abstraction ZnCl2(g) + CH3(g) → ZnCl(g) + CH3Cl(g) by ωB97X-D3(BJ) => Hirshfeld charge on the Zn in the first product 0.33 e, C-Cl distance (new bond in the second product) 1.77 Å, C-Cl Mayer bond order (new bond in the second product) 0.97, Hirshfeld charge on the C in the second product -0.08 e
amorphous mixed oxide of indium, gallium and zinc in the atomic proportions 1:4:1, O atom (bonded to 3 Ga; 2.43 Å from the defect) at interstitial H (charge -1; as H on metal; nearest metals Zn at 1.6 Å, Ga at 1.8 Å, Ga at 2.7 Å, Ga at 3.4 Å and Ga at 3.4 Å) by r2SCAN (remark: such values missed their lab check; a learned potential made the glass; usually not the lowest form at this charge) => quadrupole coupling C_Q of ¹⁷O 5.52 MHz, field-gradient asymmetry η 0.32
the aqueous cleavage of the Sn-O bond of Sn(OH)3-OSn(OH)2CH3 (a cluster model of a tin-oxo resist) by water, 3 further explicit waters, in pure water, hydrolysis by LC-ωPBE-D3(BJ)/SMD//B3LYP-D4 (remark: this method missed its lab check; the metal has fewer neighbors than in many solids, so may react far more easily than its film; the metal may hold too few waters; ωB97M-V's barriers on metals are below measured ones; forms with a further bridge, which can be much lower, were left out) => Gibbs energy barrier at 25 °C (largest rise from the reactants or any minimum reached first) 39.7 kJ/mol, log10 of the Eyring rate per bond in s⁻¹ (25 °C, in pure water) 5.8
gas-phase ligand exchange Mo(CH2CHCH2)Cp(CO)2 + AlCl3 → Mo(CH2CHCH2)Cl(CO)2 + AlCpCl2 by ωB97M-V//ωB97X-D3(BJ) (remark: not checked against measurements) => reaction enthalpy at 298 K 171.4 kJ/mol, Gibbs energy of reaction at 100 °C and 1 bar 156.5 kJ/mol, Gibbs energy of reaction at 200 °C and 1 bar 152.7 kJ/mol, Gibbs energy of reaction at 300 °C and 1 bar 148.9 kJ/mol, Gibbs energy of reaction at 400 °C and 1 bar 145.2 kJ/mol
amorphous indium zinc oxide with an atomic In:Zn ratio of 1:2, O atom (bonded to 1 In and 3 Zn; 3.23 Å from the defect) at an O vacancy (charge 0; the missing O was bonded to 2 In and 2 Zn; nearest metals Zn at 1.7 Å, In at 1.8 Å, In at 2.1 Å, Zn at 2.9 Å and Zn at 3.5 Å) by r2SCAN (remark: such values missed their lab check; a learned potential made the glass; it may ionize in a larger cell) => quadrupole coupling C_Q of ¹⁷O 1.58 MHz, field-gradient asymmetry η 0.53
a-InGaZnO4 (low density, 5.53 g/cc), O atom (bonded to 1 In, 1 Ga and 1 Zn; 2.73 Å from the defect) at an O vacancy holding one H (charge +1; as H on metal; the missing O was bonded to 3 In and 1 Ga; nearest metals Ga at 1.9 Å, In at 2.2 Å, In at 2.4 Å, In at 2.6 Å and Zn at 3.3 Å) by r2SCAN (remark: not checked against measurements; a learned potential made the glass; includes a lasting rearrangement of the glass; without the cell's charged background, about 0.2 eV higher per unit of positive charge; with the core hole its sign may differ) => initial-state O 1s binding-energy shift (relative to its element's mean in the defect-free film) -0.30 eV, initial-state O 1s binding-energy shift (relative to the same atom without the defect) 0.13 eV
Al/Co-terminated CoAl(110) with one Co atom 4.1 Å below the surface replaced by Ag by rev-vdW-DF2 => height of Ag above the clean surface's top atoms -4.09 Å, displacement of Ag from the lattice site 0.05 Å, distance from Ag to the nearest Al 2.55 Å, distance from Ag to the nearest Co 2.82 Å, Bader charge of Ag -1.52 e, largest displacement of a host atom 0.17 Å
Al(CH3)3 on Br-precovered Mo(110) (5.3 Br/nm²), slab cell with a surface area of 1.12 nm² by r2SCAN+rVV10//rev-vdW-DF2 (remark: the same calculation in rev-vdW-DF2 missed its lab check on clean surfaces; the layer rearranges into a higher form than its reference, and a lower one may exist; an adsorbed state may be short-lived) => adsorption energy (negative if bound) -1.30 eV, change in adsorption energy from the clean surface (positive if weaker) 0.86 eV
Cd1 Hg2 (I4/mmm), r2SCAN-optimized geometry by r2SCAN + spin-orbit coupling (remark: the lattice has imaginary phonons at 295 K in one or more functionals) => mean Fermi velocity 13.5 ×10⁵ m/s
aqueous cleavage of the Zn-O bond of Zn(OH)(H2O)2-OZn(OH)(H2O)2 (a cluster model of an oxide of In, Ga, Zn or Sn, such as IGZO or ITO) by HO2⁻ (keeping its O-O bond), explicit solvation by 3 further H2O, 1 mol dm⁻³ etchant, mechanism in which the metal first coordinates the new ligand by LC-ωPBE-D3(BJ)/SMD//B3LYP-D4 (remark: this method missed its lab check; includes the metal's uptake of water; the metal may hold too few waters; forms with a further bridge, which can be much lower, were left out) => Gibbs energy of the reactant complex relative to the separated reactants (25 °C) -24.1 kJ/mol, Gibbs energy of the first transition state relative to the separated reactants (Zn-O forms and H transfer, 25 °C) -15.9 kJ/mol, Gibbs energy of the intermediate relative to the separated reactants (with the bond whole and a new group other than water on the metal, 25 °C) -24.9 kJ/mol, Gibbs energy of the second transition state relative to the separated reactants (Zn-O breaks, 25 °C) -0.6 kJ/mol, Gibbs energy of the product complex relative to the separated reactants (25 °C) -12.2 kJ/mol
O diffusion in Cu (bulk) by PBEsol (remark: the same calculation in r2SCAN missed its lab check) => energy of the substitutional O above the most stable state of O there 0.25 eV, energy of the interstitial O above the most stable state of O there 0.00 eV
reaction of the SiGe model cluster Ge(SiH3)(OH)2-SiH3 with OH⁻ and N(CH3)4⁺ in water that breaks the Ge–Si bond, 3 more waters included explicitly, 1 mol dm⁻³ etchant with its components already associated, proceeds associatively by PBE0-D3(BJ)/SMD//B3LYP-D4 (remark: this method missed its lab check) => Gibbs energy of the product complex relative to the separated reactants (25 °C) -11.6 kJ/mol
β-phase Si3N4 (0001) surface with areal densities of 6.0 NH2/nm² and 6.0 NH/nm², band of the symmetric N-H stretch of weakly hydrogen-bonded NH2 bonded to Hf and Si (one mode per cell) at the reacting site after the step N-HfCl3* + NH3 → N-HfCl2(NH2)* + HCl (earlier: HfCl4 binds at N-H and loses Cl as HCl), 1.5 nm² per periodic cell by r2SCAN+rVV10 (remark: such values missed their lab check in r2SCAN+rVV10; the product may have lower forms) => harmonic wavenumber 3485 cm-1, harmonic wavenumber with D in place of H 2520 cm-1
4H-silicon carbide (P63mc), vacancy-Ti pair (VSi–TiSi), 4H polytype, charge -3, spin 1/2, on the hexagonal site of Si and the quasi-cubic site of Si, about C1 symmetry, nucleus: Ti with 4 C at 1.85 to 2.19 Å, part of the defect, 4.32 Å from the atom with the most spin by HSE06 (remark: not checked against measurements) => quadrupole coupling eQVzz/h of ⁴⁷Ti -47.7 MHz, field-gradient asymmetry η 0.79
trinickel aluminide (Pm-3m), bound O–vacancy pair, with the vacancy on the Ni site,, O adjacent to 4 Ni by PBEsol on rescaled r2SCAN geometries (remark: not checked against measurements; run without spin, though r2SCAN would give the crystal moments) => binding energy of interstitial O to the vacancy (positive if they attract, without zero-point energy) 1.35 eV, binding energy of interstitial O to the vacancy (positive if they attract, with zero-point energy from r2SCAN) 1.37 eV
HfO2 in the tetragonal P42/nmc phase with 3.12% aluminum and 3.12% niobium substitution on the cation sublattice, no applied stress, one SQS realization with cell contents Hf30AlNbO64 by LDA (remark: not checked against measurements) => shortest edge of the pseudocubic cell 4.994 Å, middle edge of the pseudocubic cell 4.997 Å, longest edge of the pseudocubic cell 5.105 Å
gas-phase dissociative electron attachment e⁻ + IrCp(CO)(PF3) → Ir(CO)(PF3) + Cp⁻ by B2GP-PLYP-D3(BJ)//ωB97X-D3(BJ) (remark: not checked against measurements) => thermochemical threshold energy at 0 K 2.77 eV
Ni3 Sb1 (Pmmn), DFT-r2SCAN optimised structure, a0 < c0 < b0 by r2SCAN + spin-orbit coupling + Boltzmann transport with a constant mean free path (remark: the same calculation in r2SCAN missed its lab check) => ordinary weak-field Hall coefficient at 295 K (negative if electron-like) (field along a) 0.832 ×10⁻¹⁰ m³/C, ordinary weak-field Hall coefficient at 295 K (negative if electron-like) (field along b) -0.595 ×10⁻¹⁰ m³/C, ordinary weak-field Hall coefficient at 295 K (negative if electron-like) (field along c) 0.186 ×10⁻¹⁰ m³/C, ordinary weak-field Hall coefficient at 295 K (negative if electron-like) (averaged over directions) 0.141 ×10⁻¹⁰ m³/C
the reaction Hf(N(CH3)2)2(NH2)* → Hf(N(CH3)2)2* + NH2* on Hf/N-terminated HfN(100) by rev-vdW-DF2 (remark: this method puts whole depositions too far uphill; the program warned about an electronic state) => reaction energy (each species adsorbed separately) 0.31 eV
N-for-O substitution in amorphous In-Zn oxide with 1 In to every 5 Zn, on the site of a host O formerly bound to Zn (1.96 Å), Zn (1.99 Å), Zn (2.01 Å) and Zn (2.09 Å) by HISS (remark: a learned potential made the glass; not checked against measurements, and a related check on crystals missed; a single hole may be bound too weakly; one site in one model) => transition level below conduction band (+1/0) 0.80 eV, transition level below conduction band (0/-1) 1.00 eV, transition level above valence band (+1/0) 2.24 eV, transition level above valence band (0/-1) 2.03 eV
the gas-phase dissociative ionization e⁻ + GaMe(OSiH3) → Ga(OSiH3) + CH3⁺ + 2 e⁻ by ωB97M-V//ωB97X-D3(BJ) (remark: not checked against measurements) => thermochemical threshold energy at 0 K 10.47 eV
an isolated pair of neutral He and Rb atoms, lowest electronic state found, relative to the separate atoms by scalar-relativistic r2SCAN (remark: not checked against measurements) => interaction energy (2.2 Å apart) 0.478 eV, interaction energy (2.4 Å apart) 0.280 eV, interaction energy (2.6 Å apart) 0.182 eV, interaction energy (2.8 Å apart) 0.130 eV, interaction energy (3 Å apart) 0.099 eV, interaction energy (3.25 Å apart) 0.074 eV
amorphous In-Ga-Zn oxide (In:Ga:Zn = 2:1:1), Ga atom (bonded to 4 O; 3.83 Å from the defect) at an O vacancy holding one H (charge -1; as H on metal; the missing O was bonded to 4 In; nearest metals In at 1.9 Å, In at 2.4 Å, In at 2.7 Å, In at 2.9 Å and In at 3.5 Å) by HSE06 on r2SCAN geometries (remark: such values missed their lab check; a learned potential made the glass; it may ionize in a larger cell; metals trap two of the electrons, and in HSE06 such forms are almost never as stable as charge +1) => quadrupole coupling C_Q of ⁷¹Ga 20.8 MHz
amorphous-phase SiO2, reaction Si-O + H2O → Si-OH + H-O of one molecule with one Si-O bond, lowest identified by screening such bonds by r2SCAN on r2SCAN+rVV10 geometries (remark: the same calculation in r2SCAN+rVV10 missed its lab check on reaction energies; a learned potential made the glass) => reaction energy (from the free gas and the empty glass, negative if favourable) -0.69 eV